HISS predicts that a regular silicon-silicon bond close to the Si(001)/nitrided SiO2 interface (1.2 Å into the Si from interface 1, total charge 0, reaction: Si-Si + HCl → Si-Cl + H-Si) (remark: one path at one site in one model; not checked against measurements) has a total-energy change from initial to final state of -0.03 eV.